A (110)-oriented surface of Y<sub>4</sub>RuCu<sub>3</sub> (P4/mmm) (7.2 Å thin film) was studied in r2SCAN meta-GGA, where its surface energy γ equals 1.3 J m⁻². Within DFT (PBEsol), Mg<sub>2</sub>Cd<sub>3</sub>S<sub>4</sub>Te (R3m) is found to have a θ<sub>D</sub> from the mean sound velocity of 223.0 K. Within SOGGA, Cd<sub>9</sub>SnSe<sub>8</sub> (R3m) (distant dopant pair) (remark: doubtful: the moment doesn't fit the electron count, so bands are partly filled on this k-mesh) is found to have a net spin magnetic moment per cell of 0.998 μB and a largest on-site spin moment of 0.136 μB. An In-on-Sc substitution (site 1 of 3) in Sc<sub>5</sub>Ti<sub>3</sub>N<sub>8</sub> (R-3m) (20% In doping) was studied in HISS, where its DOS within ~0.4 eV of E<sub>F</sub> equals 0.178 states/eV per atom. Within HSE06 hybrid DFT, a (11-20)-oriented surface of Rb<sub>4</sub>BeP<sub>2</sub> (R-3m) (11.5 Å thin film) is found to have a surface energy γ of 0.3 J m⁻². Within rev-vdW-DF2, a sheet of VTe3 (P21/m) (2 layers) is found to have an E<sub>vac</sub> − E<sub>F</sub> of 4.8 eV. A (10-10)-oriented surface of Y<sub>3</sub>NiCu<sub>2</sub>Al<sub>3</sub> (P-62m) (6.0 Å thin film) was studied in r2SCAN meta-GGA, where its nearest-neighbor distance averaged over all atoms equals 2.616 angstrom, its distance between the top and bottom atomic planes of the slab equals 4.669 angstrom and its minimum atomic pair distance r<sub>min</sub> equals 2.504 angstrom. CaLa<sub>2</sub>Pt<sub>2</sub>PdSn<sub>3</sub> (Amm2) was studied in DFT (PBEsol), where its ΔH<sub>f</sub> equals -1.0 eV/atom.